DFT results

TiBi2, (101)-cut slab, approximately 9 Å thick, with Pb on the outermost Bi sites by r2SCAN => density of states N(E) averaged over approximately E_F ± 0.2 eV 0.709 states/eV per atom
MnFe2Ni2 (R-3m), (0001) surface, 8.0 Å film by r2SCAN => magnetic moment per atom 2.29 μB/atom
ZrSn2Te2Se4 (Cm) by r²SCAN+D3(BJ) => formation energy -0.64 eV/atom
Ti3VC3 (Cmcm), (001) facet, film thickness 4.3 Å by LDA (remark: doubtful: it includes the strain energy of another functional's geometry) => surface energy per unit area 2.20 J/m²